cubic Mo₂Ta [Fd-3m] | HSEsol | DOS near EF (about ±0.2 eV) 0.652 states/eV per atom